harmonic transition-state theory on RPBE//rev-vdW-DF2 predicts that the reaction Mo(cyclo[CCHCHCHCHCH])* → Mo* + cyclo[CCHCHCHCHCH]* on Si-terminated tetragonal MoSi2(112) (remark: DFT didn't follow the whole path) has a log10 of the forward rate constant in s⁻¹ (200 °C) of -4.3, a log10 of the forward rate constant in s⁻¹ (300 °C) of -1.2, a log10 of the forward rate constant in s⁻¹ (400 °C) of 1.1 and a log10 of the backward rate constant in s⁻¹ (300 °C, per site at unit coverages) of 5.4.
harmonic transition-state theory on rev-vdW-DF2 predicts that MoOI2* → MoI2* + O* on Mo(321) (remark: this method missed its lab check on barriers; a bond is so stretched that an adsorbate may be little more than its pieces; the barrier may be far too high, as the path may not begin at the reactant's lowest pose) has a log10 of the forward rate constant in s⁻¹ (200 °C) of 6.6, a log10 of the forward rate constant in s⁻¹ (300 °C) of 7.7 and a log10 of the forward rate constant in s⁻¹ (400 °C) of 8.5.
harmonic transition-state theory on RPBE//rev-vdW-DF2 predicts that the conversion of surface-bound RuOF4 and AlH3 into surface-bound AlH3F and RuOF3 on Ru(0001) has a log10 of the forward rate constant in s⁻¹ (200 °C, per site at unit coverages) of 8.9, a log10 of the forward rate constant in s⁻¹ (300 °C, per site at unit coverages) of 9.5, a log10 of the forward rate constant in s⁻¹ (400 °C, per site at unit coverages) of 9.8 and a log10 of the backward rate constant in s⁻¹ (300 °C, per site at unit coverages) of -13.6.
harmonic transition-state theory on optB88-vdW//rev-vdW-DF2 gives decomposition of adsorbed SiF3CH3 to adsorbed CH3 and adsorbed SiF3 on the Ir(111) surface (remark: the same calculation in rev-vdW-DF2 missed its lab check on barriers; a much lower path may exist; DFT didn't follow the whole path) a log10 of the forward rate constant in s⁻¹ (200 °C) of -1.5, a log10 of the forward rate constant in s⁻¹ (300 °C) of 0.8, a log10 of the forward rate constant in s⁻¹ (400 °C) of 2.3, a log10 of the backward rate constant in s⁻¹ (300 °C, per site at unit coverages) of -5.0 and a log10 of the reaction probability per collision from the gas (300 °C) of -11.5.
harmonic transition-state theory on r²SCAN+rVV10//rev-vdW-DF2 predicts that the reaction CH3C* → CH2C* + H* on Si-terminated HfSi(210) (axes b < c < a) (remark: the same calculation in rev-vdW-DF2 missed its lab check on barriers) has a log10 of the forward rate constant in s⁻¹ (200 °C) of 7.3, a log10 of the forward rate constant in s⁻¹ (300 °C) of 8.3, a log10 of the forward rate constant in s⁻¹ (400 °C) of 8.9 and a log10 of the backward rate constant in s⁻¹ (300 °C, per site at unit coverages) of 9.7.
harmonic transition-state theory on RPBE//rev-vdW-DF2 predicts that the elementary step HCOOH* + O* → HCOO* + OH* on W(110) has a log10 of the forward rate constant in s⁻¹ (200 °C, per site at unit coverages) of 8.9, a log10 of the forward rate constant in s⁻¹ (300 °C, per site at unit coverages) of 9.6, a log10 of the forward rate constant in s⁻¹ (400 °C, per site at unit coverages) of 10.1 and a log10 of the backward rate constant in s⁻¹ (300 °C, per site at unit coverages) of 11.9.
harmonic transition-state theory on r²SCAN+rVV10//rev-vdW-DF2 gives the reaction Ti(CH3CH(CH3)O)2(NH2)* → Ti(CH3CH(CH3)OH)(CH3CH(CH3)O)(NH)* on N/Ti-terminated TiN(100) (remark: the same calculation in rev-vdW-DF2 missed its lab check on barriers) a log10 of the forward rate constant in s⁻¹ (200 °C) of -5.6, a log10 of the forward rate constant in s⁻¹ (300 °C) of -2.3, a log10 of the forward rate constant in s⁻¹ (400 °C) of 0.0 and a log10 of the backward rate constant in s⁻¹ (300 °C) of 12.6.
harmonic transition-state theory on RPBE//rev-vdW-DF2 gives Co(CH2CHCH2)(ads) + H(ads) → Co(ads) + CH3CHCH2(ads) on Si-terminated CoSi2(111) (remark: the saddle is only one stage's, and another may be higher; DFT didn't follow the whole path) a log10 of the forward rate constant in s⁻¹ (200 °C, per site at unit coverages) of -2.6, a log10 of the forward rate constant in s⁻¹ (300 °C, per site at unit coverages) of 0.0, a log10 of the forward rate constant in s⁻¹ (400 °C, per site at unit coverages) of 1.8 and a log10 of the backward rate constant in s⁻¹ (300 °C, per site at unit coverages) of 7.0.
harmonic transition-state theory on rev-vdW-DF2 gives the fragmentation of surface-bound Mo(NH2)(HF)F5 into surface-bound Mo(NH2)F5 and HF on the (001) face of beta-Mo2N terminated by molybdenum and nitrogen (remark: this method missed its lab check on barriers) a log10 of the forward rate constant in s⁻¹ (200 °C) of 11.9, a log10 of the forward rate constant in s⁻¹ (300 °C) of 12.1, a log10 of the forward rate constant in s⁻¹ (400 °C) of 12.3 and a log10 of the backward rate constant in s⁻¹ (300 °C, per site at unit coverages) of 9.4.
harmonic transition-state theory on r²SCAN+rVV10//rev-vdW-DF2 gives the elementary step *NH + *O → *OH + *N on the Si-terminated (011) surface of PtSi (lattice parameters b < a < c) (remark: the same calculation in rev-vdW-DF2 missed its lab check on barriers; the surface itself rearranges; the barrier may be too low, as DFT didn't follow the whole path) a log10 of the forward rate constant in s⁻¹ (200 °C, per site at unit coverages) of 0.9, a log10 of the forward rate constant in s⁻¹ (300 °C, per site at unit coverages) of 3.1, a log10 of the forward rate constant in s⁻¹ (400 °C, per site at unit coverages) of 4.6 and a log10 of the backward rate constant in s⁻¹ (300 °C, per site at unit coverages) of 3.9.
harmonic transition-state theory on RPBE//rev-vdW-DF2 gives the surface reaction Al(CH2CHCH2)I_ads → Al(CH2CHCH2)_ads + I_ads on CoAl(110), Al/Co termination a log10 of the forward rate constant in s⁻¹ (200 °C) of 11.0, a log10 of the forward rate constant in s⁻¹ (300 °C) of 11.2, a log10 of the forward rate constant in s⁻¹ (400 °C) of 11.3 and a log10 of the backward rate constant in s⁻¹ (300 °C, per site at unit coverages) of 7.9.
harmonic transition-state theory on RPBE//rev-vdW-DF2 predicts that decomposition of adsorbed CH3NH to adsorbed CH3 and adsorbed NH on the Rh(111) surface has a log10 of the forward rate constant in s⁻¹ (200 °C) of -2.5, a log10 of the forward rate constant in s⁻¹ (300 °C) of 0.2, a log10 of the forward rate constant in s⁻¹ (400 °C) of 2.2 and a log10 of the backward rate constant in s⁻¹ (300 °C, per site at unit coverages) of -1.1.
harmonic transition-state theory on r²SCAN+rVV10//rev-vdW-DF2 gives loss of one Cl atom from adsorbed SiCl2CH3 to the surface, forming SiClCH3* and Cl*, on Si-terminated TiSi2 (C54) (111) (remark: the same calculation in rev-vdW-DF2 missed its lab check on barriers) a log10 of the forward rate constant in s⁻¹ (200 °C) of 11.0, a log10 of the forward rate constant in s⁻¹ (300 °C) of 11.3, a log10 of the forward rate constant in s⁻¹ (400 °C) of 11.5 and a log10 of the backward rate constant in s⁻¹ (300 °C, per site at unit coverages) of 11.2.
harmonic transition-state theory on RPBE//rev-vdW-DF2 predicts that dissociation of adsorbed Al(CH3)2BrCl into adsorbed Al(CH3)2Cl and an adsorbed Br atom on Al-terminated γ-TiAl(110) has a log10 of the forward rate constant in s⁻¹ (200 °C) of 6.0, a log10 of the forward rate constant in s⁻¹ (300 °C) of 7.2, a log10 of the forward rate constant in s⁻¹ (400 °C) of 8.0 and a log10 of the backward rate constant in s⁻¹ (300 °C, per site at unit coverages) of 8.6.
harmonic transition-state theory on rev-vdW-DF2 predicts that the reaction H2* → 2 H* on Si-terminated TiSi(210) (axes b < c < a) (remark: this method missed its lab check on barriers) has a log10 of the forward rate constant in s⁻¹ (200 °C) of 7.4, a log10 of the forward rate constant in s⁻¹ (300 °C) of 8.4, a log10 of the forward rate constant in s⁻¹ (400 °C) of 9.1, a log10 of the backward rate constant in s⁻¹ (300 °C, per site at unit coverages) of 7.6 and a log10 of the reaction probability per collision from the gas (300 °C) of -3.5.
harmonic transition-state theory on r²SCAN+rVV10//rev-vdW-DF2 gives Nb(N(CH3)2)* → Nb* + N(CH3)2* on the Si-terminated NbSi2(10-12) surface (remark: the same calculation in rev-vdW-DF2 missed its lab check on barriers) a log10 of the forward rate constant in s⁻¹ (200 °C) of -0.7, a log10 of the forward rate constant in s⁻¹ (300 °C) of 1.5 and a log10 of the forward rate constant in s⁻¹ (400 °C) of 3.0.